| crystal | space group | system | method | remark | result |
|---|---|---|---|---|---|
| Pt2Ag2MgPb | Imm2 | - | WC | - | density of states N(E) averaged over approximately EF ± 0.4 eV 0.380 states/eV per atom |
| CdGeN2 | P3m1 | substitutional C impurity at the N site (next to 1 Ge), 25% C | PBE+rVV10L | - | density of states N(E) averaged over approximately EF ± 0.4 eV 0.222 states/eV per atom |
| ZrTa2C3 | P-3m1 | neutral C vacancy (next to 3 Ta and 3 Zr), 24-atom cell | DFT (r2SCAN) | - | density of states N(E) averaged over approximately EF ± 0.4 eV 0.295 states/eV per atom |
| YCoGa5 | P4/mmm | neutral Co vacancy, 28-atom cell | DFT (r2SCAN) | - | density of states N(E) averaged over approximately EF ± 0.4 eV 0.370 states/eV per atom |
| SnGe5Si2 | P3m1 | substitutional Bi impurity at the Sn site, 1 in 4 | AM05 | doubtful | density of states N(E) averaged over approximately EF ± 0.4 eV 0.131 states/eV per atom |
| CoCu | P4/mmm | - | DFT-PBEsol | - | density of states N(E) averaged over approximately EF ± 0.4 eV 1.040 states/eV per atom; spin polarization near the Fermi level -67.45 %; maximum atom-resolved spin moment 1.635 μ_B; direction-averaged Drude plasma frequency 6.463 eV; Drude ħω_p (ab-plane component) 6.476 eV; intraband plasma frequency ωp (E ∥ c) 6.439 eV |
| NbWSe3Te | P3m1 | - | RPBE | doubtful: the average over energy may be far from the value at the Fermi level itself, and can even change the other way | density of states N(E) averaged over approximately EF ± 0.4 eV 0.463 states/eV per atom |
| Sr2RuFeO6 | Fm-3m | - | DFT-PBE | not the ground state; doubtful | density of states N(E) averaged over approximately EF ± 0.4 eV 0.432 states/eV per atom |
| HfNi4As2 | P42/mnm | - | DFT-PBEsol | - | density of states N(E) averaged over approximately EF ± 0.4 eV 0.693 states/eV per atom |
| ZrPtSi2 | Pmc21 | - | DFT (r2SCAN) | - | density of states N(E) averaged over approximately EF ± 0.4 eV 0.454 states/eV per atom |
| cubic Laves phase ScIr2 | - | - | DFT-PBEsol | - | density of states N(E) averaged over approximately EF ± 0.4 eV 0.751 states/eV per atom |
| Fe6CoPdNi2 | P4mm | substitutional Ga impurity at the Fe site (site 6 of 6), 8.33% Ga | DFT (r2SCAN) | - | density of states N(E) averaged over approximately EF ± 0.4 eV 0.639 states/eV per atom; spin polarization near the Fermi level -57.13 %; total spin magnetic moment of the cell 38.91 μ_B; maximum atom-resolved spin moment 3.128 μ_B |
| Ge5SiC2 | R3m | substitutional B impurity at the Si site, 1 in 4 | DFT-PBEsol | - | density of states N(E) averaged over approximately EF ± 0.4 eV 0.108 states/eV per atom |
| Cr3Si-type V3Au | - | substitutional Ni impurity at the Au site, 1 in 8 | DFT-PBEsol | - | density of states N(E) averaged over approximately EF ± 0.4 eV 1.367 states/eV per atom; spin polarization near the Fermi level 2.50 %; maximum atom-resolved spin moment 0.099 μ_B |
| Au3Cu | P4/mmm | - | DFT-PBEsol | - | density of states N(E) averaged over approximately EF ± 0.4 eV 0.286 states/eV per atom |
| Na2MnCoAs2 | P-4m2 | substitutional Ga impurity at the As site, 1 in 8 | DFT-PBEsol | - | density of states N(E) averaged over approximately EF ± 0.4 eV 0.537 states/eV per atom; spin polarization near the Fermi level -7.14 % |